crystal, system, functional, remark, quadrupole coupling C_Q of ¹⁷O [MHz]
melt-quenched amorphous InGaZnO4 (quench rate 270 K/ps), "O atom (bonded to 2 In and 1 Zn at 1.94 to 2.07 Å), quenched structure 5, no defects", HSE06 on r²SCAN geometries, such values missed their lab check; a learned potential made the glass, 3.95